Computed values

We ran r2SCAN meta-GGA on BaCaMgMoO6 (space group R3) and found that its average volume per atom is 12.6 Å^3/atom.
We ran r2SCANh on Sc3CrO6 (scandium chromium oxide) (space group R-3) and found that its theoretical band-gap energy is 4.43 eV.